Calculated properties

## SrPb₃Se₄ (space group Cmmm)
PET-MAD-S 1.6 (machine-learned potential) results
frequency of the lowest Γ-point optical mode (negative values denote imaginary frequencies): 34.97 cm⁻¹

## Rb₂CaCl₂I₂ (space group I4/mmm), 1.5 GPa
PBEsol results
frequency of the lowest Γ-point optical mode (negative values denote imaginary frequencies): 32.76 cm⁻¹
orientationally averaged electronic relative permittivity εr,∞: 3.192
directionally averaged long-wavelength refractive index: 1.787
optical birefringence (extraordinary minus ordinary): 0.049